Formula  Symmetry  Case  Method  Remark  Result
(100)-oriented CuMg$_{2}$Y$_{2}$ surface  Ibam  12.7 Å thick layer  LDA  -  density of states within about 0.2 eV of the Fermi level 0.935 states/eV per atom
Pb$_{2}$FeTaO$_{6}$ (lead ferrotantalate)  I4/m  (100) surface, 5.6 Å thick layer  HSE  not the ground state  ionization energy 5.34 eV
SiY$_{3}$  Pnma  V$_{Si}^{0}$ defect, supercell size: 32 atoms  HSE  -  density of states within about 0.4 eV of the Fermi level 0.854 states/eV per atom
YCoRuGe2  I-4m2  (100) surface, 4.0 Å film  HSE  doubtful  net moment 0.36 μB/atom
(11-20)-oriented C$_{2}$N$_{2}$TaTi$_{3}$ surface  R-3m  7.6 Å thick layer  r²SCAN  -  work function 3.48 eV
(110)-oriented La$_{5}$NS$_{4}$ surface  I4/mmm  11.5 Å thick layer  r²SCAN  -  surface energy 0.54 J/m2
BaPdS$_{2}$  -  (110)-oriented slab, around 11 angstroms thick, outermost barium swapped out for strontium  r²SCAN  -  computed band gap 0.58 eV
SSe$_{3}$TiZr  P1  -  rVV10  -  computed band gap 0.00 eV
MgSc2Ge2  P4/mbm  neutral Ge vacancy, 30-atom cell  r²SCAN  -  mean outward shift of the defect site's first shell of neighbours 0.016 Å; largest shift of a host atom 0.168 Å
FeNi2  Cmcm  -  HSE  doubtful: it includes the strain energy of another functional's geometry  energy of formation -0.20 eV/atom
Ni$_{3}$PtRh  Cm  -  GGA-PBEsol  -  energy of formation -0.02 eV/atom
(100)-oriented Al$_{2}$Rh$_{2}$Sr surface  P4/nmm  4.3 Å thick layer  LDA  -  work function 2.29 eV
MnO$_{6}$Ti$_{2}$Zn  R3  In$_{Zn}$ defect, 1 out of 4  r²SCAN  -  substitution energy 1.24 eV
CrV$_{7}$  I4/mmm  Ni$_{Cr}$ defect, 1 out of 4  HSE  -  density of states within about 0.4 eV of the Fermi level 1.000 states/eV per atom
Br$_{5}$InRb$_{2}$  P4/mmm  -  r²SCAN  -  energy of formation -1.63 eV/atom
Co$_{2}$NiSi$_{5}$Ta  -  (11-20)-oriented slab, thickness t ≈ 8 Å (ordered-cell indices)  HSE  -  computed band gap 0.00 eV
Al$_{2}$As$_{7}$Ga$_{5}$  Imm2  As$_{Ga}^{0}$ defect (site 3 of 3), supercell size: 28 atoms  r²SCAN  -  mean outward shift of the defect site's first shell of neighbours 0.143 Å; largest shift of a host atom 0.167 Å
(001)-oriented BiGaO$_{3}$ surface  Pcca  19.8 Å thick layer  vdW-DF  doubtful: it includes the strain energy of another functional's geometry  surface energy 1.32 J/m2
Ag$_{2}$Ca$_{3}$Pd$_{7}$  C2/m  -  AM05  -  density of states within about 0.4 eV of the Fermi level 0.475 states/eV per atom
Bi$_{3}$Cs$_{6}$Sb$_{3}$Sn$_{2}$  P1  -  PET-MAD-S 1.6 (machine-learned potential)  -  transverse speed of sound in a polycrystal 1.295 km/s; elastic Debye temperature 118.9 K
Hf2ReS3Se2Te  Cm  -  rev-vdW-DF2  -  density of states within about 0.4 eV of the Fermi level 0.251 states/eV per atom
(100)-oriented CuO$_{2}$Rb surface  C2/c  15.9 Å thick layer  MACE-MPA-0 (machine-learned potential)  -  surface energy 0.57 J/m2
SSe$_{5}$Sn$_{5}$  C2/m  -  r²SCAN  -  energy of formation -0.38 eV/atom
Co$_{2}$NiTe$_{4}$  I4$_{1}$/amd  Ni$_{Co}^{0}$ defect, supercell size: 28 atoms  r²SCAN  -  mean outward shift of the defect site's first shell of neighbours 0.028 Å; largest shift of a host atom 0.036 Å